Task: estimate the DD-r²SCAN result for Au incorporated on the Ti sublattice in rutile titania [#136] (total magnetization (μB): 1 for q = -2, 0 for q = -3, metastable minimum for q = -2) (remark: depends on the cell's size; the host also self-traps holes; a lower state was found; such barriers missed their lab check, and real ones can be far lower).
Answer: activation barrier for capture of a hole at charge -3, Marcus model 1.32 eV

Q: What does HISS give for a pair made of Cu incorporated on the Zn sublattice and a Zn vacancy defect in wurtzite zinc(II) oxide (total spin moment of 3 μB in the 0 charge state and 2 μB in the -1 charge state) (remark: such barriers missed their lab check, and real ones can be far lower)?
A: The Marcus barrier for electron capture in charge state 0 is 0.36 eV and the activation barrier for capture of a hole at charge -1, Marcus model is 0.02 eV.

Q: What does DD-r²SCAN give for a pair made of O incorporated on the N sublattice and an interstitial O atom in beta-trisilicon tetranitride [#176] (3-fold Si-coordinated N site, mean distance 1.73 Å, total magnetic moment 1 μB for q = 0 and 0 μB for q = -1) (remark: from an extrapolated curve; such barriers missed their lab check, and real ones can be far lower)?
A: The Marcus barrier for electron capture in charge state 0 is 1.95 eV, the Eb,p (classical, CC diagram, q = -1 before capture) is 0.01 eV and the activation barrier for capture of a hole at charge -1, Marcus model is 0.02 eV.

Task: estimate the HSE06 hybrid DFT result for a Be vacancy defect in wurtzite beryllia (total spin moment of 2 μB in the 0 charge state and 1 μB in the -1 charge state) (remark: the carrier changes its orbital on the way; such barriers missed their lab check, and real ones can be far lower).
Answer: activation barrier for capture of a hole at charge -1, Marcus model 0.18 eV

Q: What does r2SCAN meta-GGA give for a pair made of Ca incorporated on the Ga sublattice and a Ga vacancy defect in β-gallia (4-fold O-coordinated Ga site (mean distance 1.84 Å) and 6-fold O-coordinated Ga site (mean distance 2.00 Å), total magnetic moment 2 μB for q = 0 and 1 μB for q = -1) (remark: the same atoms are lower as another defect; the spin is unsure; such barriers missed their lab check, and real ones can be far lower)?
A: The Marcus barrier for electron capture in charge state 0 is 0.44 eV.

Task: estimate the DD-r²SCAN result for Bi on Y's site in cubic Y2O3 [Ia-3] (on the Y site with 6 O neighbours at a mean 2.28 Å, net spin 0 μB at charge +2 and 1 μB at charge +1) (remark: one charge is never the lowest (negative U); such barriers missed their lab check, and real ones can be far lower).
Answer: Marcus barrier for electron capture in charge state +2 1.25 eV

Task: estimate the DD-r²SCAN result for C on Si's site next to interstitial H in α-quartz SiO2 [P3221] (net spin 0 μB at charge +1 and 1 μB at charge 0, in a metastable form at charge +1) (remark: it has rearranged away from the named sites; one charge is never the lowest (negative U); other motions may carry the capture; one vibration describes it poorly; such barriers missed their lab check, and real ones can be far lower).
Answer: Marcus barrier for electron capture in charge state +1 0.22 eV

Q: What does HISS give for a pair made of Mg incorporated on the Si sublattice and a Si antisite on the C site in 4H-carborundum [#186] (on the quasi-cubic site of C and the quasi-cubic site of Si, net spin 1 μB at charge +3 and 2 μB at charge +2) (remark: it has rearranged away from the named sites; one charge is never the lowest (negative U); one vibration describes it poorly; such barriers missed their lab check, and real ones can be far lower)?
A: The Marcus barrier for electron capture in charge state +3 is 0.86 eV and the activation barrier for capture of a hole at charge +2, Marcus model is 0.24 eV.